First-principles data

Task: estimate the r2SCAN+rVV10 result for P63/mmc Ru(10-10) on I-42d CuGaSe2(101).
Answer: shortest distance across 2.43 Å and interface dipole -0.301 eV

Q: What does r2SCAN+rVV10 give for the Ag(111)/Rb2S(110) interface, coincidence cell 3?
A: The shortest distance across is 2.61 Å and the interface dipole is 2.40 eV.